DFT results

formula  symmetry  functional  CIE 1976 lightness  CIE a*  b*  C*ab
cubic Tb4PdGa12 intermetallic  No. 229  r2SCAN  83  0.00  -2  2
tetragonal Si3C  No. 115  r2SCAN  62  1  -5  5
cubic yttrium zinc manganese oxide YZn3Mn4O12  No. 204  r2SCAN+U  57  -1  8  8
orthorhombic Y3Ag5Zn6 intermetallic  No. 71  r2SCAN  84  2  6  6